S at the Σ11 (113)[1-10] symmetric tilt grain boundary in bcc Mo, most stable interstitial site, one solute atom per 0.99 nm² by r2SCAN (remark: this method missed its lab check) → segregation energy relative to a substitutional site in bulk Mo (negative = favorable segregation) -2.78 eV